First-principles data

Formula & Space group & System & Method & Remark & ΔE_sub [eV] \\
\hline
BaZrO3 (barium zirconium oxide) & I4/mcm & yttrium dopant on a zirconium site (YZr), substitution level 1/8 & r2SCAN+rVV10 & - & 3.30 \\
CaLa4Se5 & I4/m & chlorine dopant on a selenium site (ClSe) (next to 1 Ca and 5 La), substitution level 1/15 & r2SCAN+D3(BJ) & - & 0.82 \\
CaLaBi6 & P4/mmm & indium dopant on a bismuth site (InBi) (next to 8 Bi and 4 Ca), substitution level 1/24 & LDA & doubtful: it includes the strain energy of another functional's geometry & 0.01 \\
Y2ScInN4 & Pmm2 & arsenic dopant on a nitrogen site (AsN) (next to 3 In, 2 Sc and 1 Y), substitution level 1/16 & PET-MAD-S 1.6 (machine-learned potential) & - & 2.52 \\
LaPt3Sn & P2 & bismuth dopant on a tin site (BiSn), substitution level 1/6 & PBEsol & doubtful: it relaxed to a cell whose proportions differ from the given one's by over 8% & 0.92 \\
Y2PtCu4Ga3 & P-4m2 & lanthanum dopant on an yttrium site (LaY), substitution level 1/8 & PET-OMat-S (machine-learned potential) & - & 0.11 \\
Ta2NbMo2S10 & P1 & iodine dopant on a sulfur site (IS) (site 5 of 10), substitution level 1/20 & SOGGA & doubtful: it includes the strain energy of another functional's geometry & 0.25 \\
BiTeO4 & P1 & Pb substituting for Bi (site 3 of 3), 1 in 8 & r2SCAN+rVV10 & - & 1.37 \\
Ti5Si3 & P63/mcm & Sb substituting for Ti (15-fold site), 1 in 20 & r²SCAN & - & 2.82 \\
SrIrRh2Ga4 & R-3m & barium dopant on a strontium site (BaSr), substitution level 1/4 & LDA & doubtful: it includes the strain energy of another functional's geometry & 0.23 \\
Sc2MnS4 & C2/m & As substituting for S (4-fold site), 1 in 16 & MACE-MPA-0 (machine-learned potential) & - & 2.18 \\
Ti2Ni & Fd-3m & silver dopant on a nickel site (AgNi), substitution level 1/8 & HSE06 & - & 1.71 \\
Ga3Al2P3Sb2 & Cm & arsenic dopant on a phosphorus site (AsP) (site 2 of 2), substitution level 1/9 & PBEsol+D3(BJ) & doubtful: it includes the strain energy of another functional's geometry & 0.12 \\
Cd4Hg3SeTe6 & P1 & antimony dopant on a tellurium site (SbTe) (site 3 of 6), substitution level 1/12 & LDA & doubtful: it includes the strain energy of another functional's geometry & 1.26 \\
ordered Sn0.25Ge0.75Se2 & C2 & phosphorus dopant on a selenium site (PSe) (site 4 of 4), substitution level 1/24 & PBEsol & - & 1.51 \\
Mg2HfCu9 & R-3m & cobalt dopant on a copper site (CoCu) (site 1 of 3), substitution level 1/36 & r²SCAN & doubtful: it includes the strain energy of another functional's geometry & 0.78 \\